Calculated properties

- MgYAu2Cd2 (P-3m1): AM05 E_form -0.5 eV per atom